Simulation summary

Formula	Symmetry	Method	Result
Sc6CuAu5	Cmmm	DFT-r2SCAN	formation enthalpy -0.76 eV per atom
KCu2Se2	I4/mmm	DFT-r2SCAN	spectral position of the reflectivity minimum 460 nm; reflectance R(λ_dip) 9 %
BaPdGa4	Pmma	DFT-r2SCAN	R at λ = 450 nm 62 %; R at λ = 550 nm 59 %; R at λ = 633 nm 55 %; R at λ = 650 nm 56 %
Laves phase Ti2Ni3Si	-	DFT-r2SCAN	⟨ε2^inter⟩ (800–2500 nm) 47